substrate-free Hf0.5Zr0.5O2 film 8 cation layers thick, cut parallel to the (112) plane of the tetragonal P42/nmc crystal, planes indexed in a 3.6 × 3.6 × 5.2 Å lattice, alternating hafnium and zirconium planes, 2 Cl replacing oxygen at each of 1 site(s) per 37 Å² per face by r2SCAN+rVV10 (remark: not checked against measurements; it may have no barrier to the lower form; only metastable) → mean cation Bader charge in cation layer 7 (counted from the face with the higher vacuum level) 2.66 e, mean cation Bader charge in cation layer 8 (counted from the face with the higher vacuum level) 2.61 e